First-principles data

Within r2SCAN meta-GGA, Ca2BiHfO6 in R3 is found to have a mean atomic volume of 14 A^3/atom.

monoclinic Cs<sub>2</sub>Ce<sub>2</sub>YS<sub>6</sub> in C2/m was studied in r2SCAN+rVV10, where its mean atomic volume equals 32 A^3/atom.